Simulation summary

ωB97X-D3(BJ) gives the gas-phase protolysis Al(OH)2Cl + H2O → Al(OH)3 + HCl a d(Al-Cl) for the reacting bond of reactant 1 of 2.08 Å, an Al-Cl Mayer BO (reacting bond, reactant 1) of 1.20, an atomic charge of Al in the first reactant from Hirshfeld population analysis of 0.67 e, a length of the reacting H–O bond in the second reactant of 0.96 Å and a Mayer bond order (MBO) of the reactive H–O bond in the second reactant of 1.00.
DD-RSH-CAM predicts that a Be dopant on a Si site (BeSi) in zirconium orthosilicate (ZrSiO4) in I4_1/amd has a minimum Be–O interatomic distance in charge state +2 of 1.43 Å, an off-center displacement of Be (charge state +2) of 0.44 Å, a minimum Be–O interatomic distance in charge state +1 of 1.53 Å, an off-center displacement of Be (charge state +1) of 0.18 Å, a minimum Be–O interatomic distance in charge state 0 of 1.58 Å and an off-center displacement of Be (charge state 0) of 0.22 Å.
r2SCAN on HSE06 geometries predicts that a Tc dopant on a Sn site (TcSn) in rutile stannic oxide in P4_2/mnm (charge +1, spin 1, about C2h symmetry, nucleus: O with 1 Tc at 1.99 Å and 2 Sn at 2.09 to 2.10 Å, 1.99 Å from the atom with the most spin, mean of 2 alike) has an eQV_zz/h at the ¹⁷O nucleus of 5.53 MHz and a local spin population from Voronoi analysis of 0.089 electrons.
r2SCAN on HSE06 geometries gives a Li–N defect pair (LiGa–NO) in monoclinic gallium(III) oxide (charge +1, spin 1, on the Ga site with 4 O at a mean 1.84 Å and the O site with 3 Ga at a mean 1.91 Å, about C1 symmetry, nucleus: O with 1 N at 1.27 Å, 1 Li at 1.92 Å and 1 Ga at 1.99 Å, 1.27 Å from the atom with the most spin) (remark: in a test radical the isotropic part was over 25% off the all-electron value) a ¹⁷O hyperfine coupling (A_xx + A_yy + A_zz)/3 of -34.7 MHz and a uniaxial hyperfine constant b of the oxygen-17 nucleus (A∥ = a + 2b) of 18.2 MHz.
ωB97X-D3(BJ) gives the gas-phase abstraction reaction of Cl atoms with Sn(CH3)4 to give Sn(CH2)(CH3)3 and HCl a reaction entropy change ΔS at 298 K and a pressure of 1 bar of 56.0 J/(mol K) and a ΔZPVE from reactants to products of -18.5 kJ/mol.
PBEsol on HSE06 geometries predicts that a Sn–Sr defect pair (SnHf–SrHf) in m-hafnia (charge -1, spin 1/2, about C1 symmetry, nucleus: O with 3 Hf at 2.05 to 2.12 Å, 2.71 Å from the atom with the most spin) (remark: this charge is never the stable one) has a ¹⁷O hyperfine coupling (A_xx + A_yy + A_zz)/3 of -3.49 MHz, a uniaxial hyperfine constant b of the oxygen-17 nucleus (A∥ = a + 2b) of -5.32 MHz, an eQV_zz/h at the ¹⁷O nucleus of -0.47 MHz and a local spin population from Voronoi analysis of 0.033 electrons.
rev-vdW-DF2 gives an ordered monolayer of the sulfonic acid C6H6O3S (R-SO3H → RSO3* + H*, R = phenyl, H* on a surface anion) on bare TiO2(110) in the rutile structure (molecular coverage 5.23 nm⁻², 2 per periodic cell) (remark: this kind of calculation missed its lab check; sensitive to the slab's thickness; such changes were mostly too negative; not every molecule is bonded to the surface; protons moved, so the layer isn't quite the equation's product) a ΔWF upon coating (vacuum-level offset, band bending not included) of -0.47 eV.
DFT-r2SCAN predicts that an O atom (bonded to 1 In and 3 Zn; 3.24 Å from the defect) at an O vacancy holding one H (charge +1; as H on metal; the missing O was bonded to 4 Zn; nearest metals Zn at 1.9 Å, Zn at 1.9 Å, Zn at 2.4 Å, Zn at 3.1 Å and Zn at 3.2 Å) in amorphous In-Zn oxide (In:Zn = 1:2) (remark: not checked against measurements; a learned potential made the glass; without the cell's charged background, about 0.2 eV higher per unit of positive charge; with the core hole its sign may differ) has an initial-state O 1s core-level binding energy shift relative to the O average in the defect-free film of -0.22 eV and an O 1s BE shift (initial state only, same atom, defective minus pristine) of 0.10 eV.
DFT-HSE06 predicts that a Ga–Ti defect pair (GaSi–TiSi) in 4H-silicon carbide in P6_3mc (4H polytype, charge 0, spin 1/2, on the hexagonal site of Si and the quasi-cubic site of Si, about Cs symmetry, nucleus: Ti with 4 C at 1.97 to 2.01 Å, part of the defect, 3.7 Å from the atom with the most spin) (remark: transition-metal guests' couplings missed their lab check; probably depends on the cell's size) has an A_iso(⁴⁷Ti) of 0.27 MHz and a dipolar hyperfine constant T for ⁴⁷Ti (A∥ = a_iso + 2T) of -0.08 MHz.
HSE06-D3(BJ)//r2SCAN+rVV10 with a ωB97M-V cluster correction predicts that the etch step (*Ge)(*GeH)GeF2 + HF(g) + HF(g) → (*Ge)GeF3 + *GeH2 + HF(g) (HF breaking the Ge-Ge chain bond, with a second HF as the proton's relay; once the site has reacted with 1 HF) on (110) surface of germanium with every outermost atom terminated by a single hydrogen atom (A_cell = 1.36 nm²) (remark: not checked against measurements; a better way to the gas may need less) has a desorption energy E_des of the volatile product of 0.35 eV.
HSE06 on r2SCAN geometries predicts that an O atom (bonded to 2 In and 1 Ga; 3.07 Å from the defect) at interstitial H (charge +1; as a hydroxyl; nearest metals Ga at 2.2 Å, Ga at 2.4 Å, Ga at 2.7 Å, Ga at 2.7 Å and Ga at 2.8 Å) in amorphous InGaO_x (In/Ga = 1/2) (remark: such values missed their lab check; a learned potential made the glass; includes a lasting rearrangement of the glass) has a ¹⁷O QCC (C_Q) of 5.58 MHz.
LAK ΔSCF on r2SCAN geometries predicts that an In atom (with a share of the trapped electrons; neighbours O at 2.12, 2.24, 2.25, 2.34 and 2.36 Å; nearest metal In at 2.87 Å; 3.97 Å from the defect) at interstitial H (charge -1; as a hydroxyl; nearest metals Ga at 2.3 Å, Zn at 2.6 Å, In at 2.7 Å, Ga at 2.7 Å and Ga at 3.0 Å) in amorphous In-Ga-Zn oxide (In:Ga:Zn = 3:2:1) (remark: not checked against measurements; a learned potential made the glass; it may ionize in a larger cell; metals trap two of the electrons, and in HSE06 such forms are almost never as stable as charge +1; without the cell's charged background, about 0.2 eV higher per unit of positive charge) has an In 3d core-level binding energy shift relative to the In average in the defect-free film of -0.57 eV.
optB88-vdW//rev-vdW-DF2 predicts that the decomposition of surface-bound Mo(CO)6 to surface-bound Mo(CO)5 and CO on silicon-terminated Mo5Si3(110) (remark: this method puts whole depositions too far uphill; a ligand is bound by another atom than usual) has an energy of reaction with all species adsorbed separately of -2.14 eV.
HSE06 on r2SCAN+rVV10 geometries gives aluminum-doped ZrO2 in the polar Pca2_1 phase, Al on 12.5% of cation sites with compensating V_O on 3.12% of O sites ((111) film, +2% biaxial strain, Zr28Al4O62 SQS cell, homogeneous polarization switching via Pbcm with O crossing the cation planes) (remark: not checked against measurements; the polar phase is strongly distorted) a polarization switching barrier of 170.1 meV per formula unit.
LAK on r2SCAN geometries predicts that an O atom (bonded to 1 In, 1 Ga and 1 Zn; 2.86 Å from the defect) at an O vacancy holding one H (charge -1; as H on metal; the missing O was bonded to 2 Ga and 1 Zn; nearest metals Ga at 1.7 Å, Zn at 1.9 Å, Ga at 2.5 Å, Zn at 3.2 Å and Ga at 3.3 Å) in amorphous In-Ga-Zn oxide (In:Ga:Zn = 1:3:6) (remark: such values missed their lab check; a learned potential made the glass; it may ionize in a larger cell; metals trap two of the electrons, and in HSE06 such forms are almost never as stable as charge +1) has a ¹⁷O QCC (C_Q) of 3.57 MHz.
LAK on r2SCAN geometries predicts that an O atom (bonded to 2 In and 1 Ga; 2.67 Å from the defect) at an O vacancy holding two H (charge 0; as two H on metals; the missing O was bonded to 1 In and 2 Ga; nearest metals In at 1.9 Å, Ga at 2.0 Å, Ga at 2.5 Å, Ga at 3.2 Å and Ga at 3.6 Å) in a-InGaZnO (In:Ga:Zn = 2:3:1) (remark: such values missed their lab check; a learned potential made the glass; includes a lasting rearrangement of the glass) has a ¹⁷O QCC (C_Q) of 4.12 MHz.